First-principles data

the reaction CH3I* → CH3* + I* on Ni-terminated δ-Ni2Si(100) (axes b < a < c) by r2SCAN+rVV10//rev-vdW-DF2 (remark: not checked against measurements) => reaction energy at infinite separation of the adsorbed species -1.38 eV
IrSi in Pnma, H$_{i}$ center, another low site, H next to 3 Ir and 2 Si, 1.75 Å from the nearest ideal Ir site by DFT-r2SCAN => ħω_min of the three H normal modes (frozen host) 48 meV, H vibrational energy ħω (middle of three modes, frozen host lattice) 91 meV, energy of the highest of the three local vibrational modes of H in a frozen host lattice 94 meV
InGaZnO$_{4}$ in a low-density amorphous state at 5.24 g/cm³, O atom (bonded to 1 In, 1 Ga and 1 Zn; 2.83 Å from the defect) at interstitial H (charge -1; as a hydroxyl; nearest metals Zn at 2.6 Å, In at 2.7 Å, In at 2.7 Å, Ga at 3.0 Å and Ga at 3.3 Å) by HSE06 on r2SCAN geometries (remark: such values missed their lab check; a learned potential made the glass; metals trap two of the electrons, and in HSE06 such forms are almost never as stable as charge +1; includes a lasting rearrangement of the glass) => ¹⁷O quadrupole coupling constant (C_Q) 5.98 MHz
Rh_3 on TiN(111) whose next N layer is fully replaced by F, lowest form found, including any reaction with the surface by DFT-PBEsol (remark: the same calculation in r2SCAN+rVV10 missed its lab check; it reacts with the surface, and a lower structure may well be missing; an idealized termination) => energy gain per atom on clustering of isolated adatoms (positive if clustering is favourable) 1.24 eV, ΔE per atom relative to bulk metal 2.40 eV, binding energy per atom relative to free atoms (positive = bound) 4.28 eV
bis(N,N'-diisopropylacetamidinato)iron adsorbed on α-cristobalite SiO2(101) with 4.9 single silanols per nm², coverage 0.61 per nm², intact by r2SCAN+rVV10 => min. d(H···N), H-bond with surface O-H as the donor 1.80 Å, maximum adsorption-induced Fe–N bond length change 0.146 Å, maximum adsorption-induced C–N bond length change 0.026 Å, largest-magnitude change in C-C bond length on adsorption (signed) -0.010 Å
amorphous Ta$_{2}$O$_{5}$ surface with an OH density of 4.7 nm⁻², reaction O-H* + HfCl4 → O-HfCl3* + HCl at a full inhibitor layer of trimethoxy(propyl)silane (bound by Si(nPr)(OMe)3 + H* → SiC5H13O2* + CH4O; 1.6 per nm²), 1.27 nm² cell, gas at 10 Pa by transition-state theory on r2SCAN+rVV10 (remark: not checked against measurements; one patch of a glass that a learned potential made; the slab has a lower form; with estimated vibrations) => common logarithm of k$_{des}$ in s⁻¹ for the volatile product at 250 °C 12.2, log10 of the reaction probability at 250 °C 0.0
gaseous TaBr, name: tantalum monobromide by PBE0-D3(BJ)//ωB97X-D3(BJ) (remark: not checked against measurements) => VDE of the anion 1.56 eV
reaction 5 CoSi(s) + Co(acac)2(g) → 3 Co2Si(s) + 2 SiO2(s) + 13/2 C(s) + 7/2 CH4(g), acac: acetylacetonate by rev-vdW-DF2 (remark: this method missed its lab check, putting depositions too far uphill) => reaction energy without zero-point or thermal corrections -10.74 eV, ΔG at 200 °C with each gas at 1 bar -11.93 eV, ΔG at 300 °C with each gas at 1 bar -12.14 eV, ΔG at 400 °C with each gas at 1 bar -12.33 eV
aqueous conversion of [Mg(HPO4)(H2O)5] (octahedral, singlet, ligand bound by 1 phosphoryl O, protonated at phosphoryl O) to [Mg(HPO4)(H2O)4] (octahedral, singlet, ligand bound by 2 phosphoryl O, protonated at phosphoryl O), balanced by liquid water; ligand, in any protonation state: phosphate by ωB97M-V/SMD//B3LYP-D4 with no outer waters (remark: not checked against measurements) => standard Gibbs energy change at 25 °C 8.1 kJ mol⁻¹
pristine Mo(110), one impact of a neutral 25 eV Ar atom, incident along the normal, on a line that passes 1.56 Å from Mo at the top and 1.68 Å from Mo at the top, slab at 0 K, at the moment of the greatest force on the projectile by r2SCAN molecular dynamics (remark: one trajectory, not a mean) => instantaneous force on the projectile 21.6 eV/Å, projectile–nearest Mo distance 1.80 Å, height of the topmost host atom minus that of the projectile -0.70 Å, projectile kinetic energy 9.37 eV
gas-phase reaction [Zn(OH)2]2 → 2 Zn(OH)2 by ωB97M-V//PBE0-D3(BJ) (remark: not checked against measurements) => dissociation enthalpy at 298 K 150.2 kJ mol⁻¹, Δ$_{r}$G (298 K, 1 bar) 102 kJ mol⁻¹, Δ$_{r}$G (500 K, 1 bar) 68 kJ mol⁻¹, Δ$_{r}$G (700 K, 1 bar) 34 kJ mol⁻¹
MoOBr$_{4}$* on the Si-terminated hexagonal MoSi$_{2}$(10$\bar{1}$1) surface by optB88-vdW//rev-vdW-DF2 (remark: the same calculation in rev-vdW-DF2 missed its lab check on binding energies; the surface itself rearranges) => harmonic Gibbs free energy of adsorption at 10 Pa and 200 °C -1.99 eV, harmonic Gibbs free energy of adsorption at 10 Pa and 300 °C -1.69 eV, harmonic Gibbs free energy of adsorption at 10 Pa and 400 °C -1.40 eV